Formula; Case; Theory; Remark; Passivation reaction energy (negative if exothermic) exchanging atoms with F2 molecules and O2 molecules (Fermi level at mid-gap of monolayer MoS2) [eV]
O dangling bond (backed by three Hf) with F in place of the O near the interface of amorphous HfO2 on monolayer MoS2; 2.0 angstroms inside the HfO2 (amorphous) from interface 1; r²SCAN+rVV10; "one site in one model; not checked against measurements"; -2.02